DFT results

* wet-etch cleavage of the Si-O bond of Si(CH2CH2CF3)(OH)2-OSiH3 by HF2⁻ in water (cluster stand-in for a low-k film or silane monolayer), associative pathway, 3 additional explicit waters, etchant concentration 1 mol/L: ωB97M-V/C-PCM//B3LYP-D4 (remark: this method missed its lab check; the change with temperature is unreliable) log₁₀(k_TST/s⁻¹) per bond (80 °C, [etchant] = 1 M) 2.8